First-principles data

compound & space group & case & functional & remark & result \\
\hline
polar Pca2₁ phase of HfO2 with 6.25 cat.% Si & - & lattice-matched to the polar phase's (001) plane under -3% biaxial strain, own minimum-energy orientation, cation disorder from a single Hf30Si2O64 SQS & HSE06 on r2SCAN+rVV10 geometries & not checked against measurements & top of the occupied states relative to that of the polar orthorhombic Pca2_1 film, anion-aligned -0.01 eV; conduction band minimum relative to that of the polar Pca21 film (aligned at the anions) 0.07 eV \\
β-Si3N4 (0001) facet functionalized with NH2 at 6.0/nm² and NH at 6.0/nm² & - & adsorbed product of the step N-H* + SiMe2(NMe2)2 → N-SiMe(NMe2)2* + CH4, 0.67 nm⁻² coverage & r2SCAN on r2SCAN+rVV10 geometries & the product may have lower forms & adsorption-induced vacuum level shift ΔE_vac (relative to the surface without adsorbate) 0.13 eV \\
thermal ALD of Mo on Mo(110) from Mo(PhMe)2, then CH3CH(CH3)OH & - & doses: 10 Pa for 2 s then 100 Pa for 10 s, with 5 s purges & a mean-field microkinetic model on rev-vdW-DF2 (worse than guessing on published processes) & this model missed its lab check; the model has no sink for the precursor's carbon, so any that stays limits growth; no growth of Mo, with solid C favoured; that may be false, as this functional puts deposition too far uphill & net growth per cycle (GPC) of Mo at 400 °C 0.00 atoms/nm² \\
clean W(110) surface & - & reaction MoOF4 → MoF4* + O* at a full inhibitor layer of acetylacetone (enol) (bound by Hacac → C5H7O2* + ½ H2; 2.7 per nm²), less one molecule per cell,, lateral cell area: 1.48 nm² & r2SCAN+rVV10 & not checked against measurements & apparent activation energy relative to the separated reactants -4.29 eV; barrier height measured from the adsorbed state 0.29 eV; ΔE‡ shift of the TS level by the inhibitor (inhibited − uninhibited, best site on each) -0.02 eV; final-state energy with products adsorbed, relative to reactants at infinite separation -5.24 eV \\
4H-carborundum & P6_3mc & P_Si-V_C complex, 4H polytype, charge 0, spin 1/2, on the quasi-cubic site of C and the quasi-cubic site of Si, about Cs symmetry, nucleus: Si with 4 C at 1.88 to 1.89 Å, 3.06 Å from the atom with the most spin, mean of 2 alike & HSE & - & site spin magnetisation (Voronoi-cell integration) 0.018 electrons; s-projected spin magnetization within the atom's PAW sphere 0.004 electrons; spin-up minus spin-down p occupation in the atom's PAW sphere 0.005 electrons; integrated d spin density inside the atomic PAW sphere 0.003 electrons \\
substitutional N on the O site in amorphous In-Ga-O (In:Ga = 1:5) & - & on a threefold-coordinated O site with Ga (1.87, 1.94 Å) and In (2.16 Å) neighbors in the pristine host & HSE06 (relaxed in HSE06) & a learned potential made the glass; not checked against measurements, and a related check on crystals missed; one site in one model & trap depth Ec − Et (0/-1) 1.67 eV; trap level Et − Ev (0/-1) 1.50 eV \\
amorphous SiO2 with 4.1 OH per nm² & - & tricarbonyl(2,3-dimethylbutadiene)ruthenium adsorbed on a full inhibitor layer of butylphosphonic acid (bound by BuPO3H2 + OH* → PC4H10O3* + H2O; 3.4 per nm²), 1.45 nm² cell & optB88-vdW//r2SCAN+rVV10 & not checked against measurements; one patch of a glass that a learned potential made; the slab has a lower form & molecular adsorption energy (negative if bound) -1.00 eV \\
Ru(0001), with a quarter layer of O in hcp hollows (2×2) & - & C atom (bonded to 3 H and N; one of 3 alike) of intact adsorbed AlH3(NMe3), coverage 0.99 per nm² & r2SCAN ΔSCF on r2SCAN+rVV10 geometries & its lab check passed, but had no case like this; at best metastable, as a reacted form is lower; the hole is probably overscreened in this small cell & C 1s binding energy (referenced to the Fermi level, calibrated to one measured line) 285.75 eV \\
bond scission in a free SnCl3(NCO) molecule to form SnCl3 and NCO & - & - & B2GP-PLYP-D3(BJ)//ωB97X-D3(BJ) & not checked against measurements & BDE(0 K) 3.59 eV \\
gas-phase electron-impact dissociative ionization SOCl + e⁻ → O⁺ + SCl + 2e⁻ & - & - & B2GP-PLYP-D3(BJ)//ωB97X-D3(BJ) & not checked against measurements & thermodynamic threshold (T = 0 K) 18.35 eV \\
tetragonal GeSi3 & P-4m2 & Mn_Ge defect, alloy with an ordered atomic arrangement & DD-RSH-CAM & this method missed its lab check on levels & photoluminescence linewidth at 300 K for recombination of a valence-band hole with the defect in charge state -1 0.17 eV \\
V_O near the Al2O3/Al0.25Ga0.75N(0001) interface & - & Ga-face (0001) Al0.25Ga0.75N/a-Al2O3 interface 1, site 2.7 Å into the Al2O3, bonded to 4 Al, EF = E_VBM of Al0.25Ga0.75N, μ from O2 molecules & r²SCAN & one site in one model; not checked against measurements & formation energy, charge state +1 3.81 eV \\
CH2NC* → CHNC* + H* on Ni(111) & - & - & optB88-vdW//rev-vdW-DF2 & the same calculation in rev-vdW-DF2 missed its lab check & activation energy from the adsorbed reactant 0.85 eV \\
gaseous FeI2⁻ & - & quartet, anion of: iron diiodide & ωB97X-D3(BJ) & - & ZPE 0.035 eV \\
Ti2Rh & I4/mmm & r2SCAN structure & r2SCAN+SOC + Boltzmann transport with a constant mean free path & the same calculation in r2SCAN missed its lab check & apparent carrier density 1/(e·abs(⟨RH⟩)) at 295 K 8.06 ×10²² cm⁻³; Hall mobility per nm of mean free path at 295 K 0.516 cm2/V·s \\
breaking of the Si-N bond by OH⁻(aq) in SiN_x modeled as the cluster Si(OH)3-NH2 & - & 3 additional explicit water molecules, 1 M etchant, associative mechanism & r2SCAN-D4/SMD//B3LYP-D4 & this method missed its lab check & ΔG(separated reactants → reactant complex) at 25 °C -12.0 kJ mol⁻¹; first transition-state free energy referenced to the reactants at infinite separation (silicon–oxygen bond formation, 25 °C) 38.9 kJ mol⁻¹; relative free energy ΔG of the adduct IM1 at 25 °C (separated reactants taken as zero) 16.5 kJ mol⁻¹; ΔG of TS2 vs. separated reactants (H transfer, 25 °C) 23.2 kJ mol⁻¹; second-intermediate free energy referenced to the free reactants (adduct, 25 °C) -4.8 kJ mol⁻¹; ΔG(TS3, H transfer) vs. separated reactants at 25 °C -0.6 kJ mol⁻¹ \\
bare InN(11-20) surface & - & reaction Be (adatom) + In (top layer) → Be (top layer) + In (adatom) (an adatom's exchange into the top layer), 1.40 nm² slab cell & HSE06-D3(BJ)//r2SCAN+rVV10 & not checked against measurements; its electronic state is in doubt & barrier height 0.74 eV; reverse barrier height with respect to an intermediate 3.08 eV; energetic span δE, max(Ej − Ei) with state j after state i 0.74 eV \\
the fcc Cu(111) / 3 S atoms per nm² / fcc Cu(111) junction & - & listed from the bottom up, close-packed rows parallel, the two leads twinned & LAK + Landauer transport & the same calculation in r2SCAN missed its lab check on sharp joins of pure metals; an idealized interface & resistance–area product (RA) 0.395 fΩ m²; 1 − T̄ (T̄ = mean electron transmission probability) 30.6 %; area-normalised Landauer conductance, G/A 0.7751 ×10¹⁵ S/m² \\
gas-phase electron-impact dissociative ionization VOF3 + e⁻ → O⁺ + VF3 + 2e⁻ & - & - & PBE0-D3(BJ)//ωB97X-D3(BJ) & not checked against measurements & thermodynamic threshold (T = 0 K) 19.13 eV \\
isolated neutral N–La diatomic system & - & lowest electronic state found, unrestricted calculation & scalar-relativistic r2SCAN & - & net number of unpaired spins at a separation of 0.2 Å 2; net number of unpaired spins at a separation of 0.25 Å 2; net number of unpaired spins at a separation of 0.3 Å 2; net number of unpaired spins at a separation of 0.35 Å 2; net number of unpaired spins at a separation of 0.4 Å 2; net number of unpaired spins at a separation of 0.5 Å 2 \\
gaseous ZnMe(StBu)⁻ & - & doublet, anion of: (tert-butanethiolato)(methyl)zinc & ωB97X-D3(BJ) & - & ZPE 4.304 eV \\
amorphous Ga2O3 & - & Ga atom (bonded to 4 O at 1.82 to 1.97 Å), melt-quench model no. 2, without defects & LAK on r2SCAN geometries & such values missed their lab check; a learned potential made the glass & C_Q (e²qQ/h) of ⁷¹Ga 24.2 MHz \\
reaction SiHBr* → SiH* + Br* on tetragonal MoSi2(112) & - & - & non-spin-polarized r2SCAN+rVV10//rev-vdW-DF2 & the same calculation in rev-vdW-DF2 missed its lab check; these minima needn't be the lowest & ETS − E_min, with min the local minimum just before the transition state 0.085 eV; reverse activation barrier from the local minimum immediately after the transition state 0.637 eV \\
isolated neutral Ru–W diatomic system & - & collision: head-on, energy: CM frame, electronic state: lowest found & scalar-relativistic CCSD(T) & not checked against measurements; lacks spin-orbit coupling, which matters here; less sure, as one determinant describes the pair poorly & minimum interatomic separation R_min in a collision at 100 eV 1.149 Å \\